crystal	symmetry	case	theory	calculated E$_{gap}$ [eV]
copper(I) tetracyanoborate	P$\bar{4}$3m, #215	uniaxial strain ε = -3% along [001]	HSEsol	4.82
MoReS$_4$	Amm2, #38	-	LDA (VWN)	0.00
YN$_2$	C2/c, #15	fixed LaN$_2$ cell	PBEsol	0.00
Ga$_2$Pd	Fm$\bar{3}$m, #225	-	WC	0.00
Al$_6$ZrSc$_2$	P6/mmm, #191	-	PBEsol+SOC	0.00
SrAs$_2$Se$_4$	P1, #1	-	HSE06	1.60
PtTiO$_4$	I4$_1$md, #109	-	SG4	0.62
CdCaBaSb$_2$	Cmc2$_1$, #36	-	GW (G₀W₀@r2SCAN)	0.97
CdPb$_6$STe$_6$	R3m, #160	biaxially strained by -0.75% in the (0001) plane	LDA	0.40
GaIn$_2$Sb$_3$	P3m1, #156	-	PBE0	0.67
CoAsO$_4$	C2/m, #12	under an applied pressure of 6 GPa	HSE06+D3(BJ)	4.26
Pb4S3Se3Te2	P3m1	-	HSEsol	0.00